1. bare ruthenium (0001) substrate, band of the antisymmetric deformation of CH3 bonded to C (4 modes per cell) at the reacting site after the step ZnEt2 → ZnEt* + Et*, in-plane cell area of 1.0 nm²: rev-vdW-DF2 (remark: not checked against measurements; the product may have lower forms) infrared intensity (per cell, field normal to the surface) 2.0 km/mol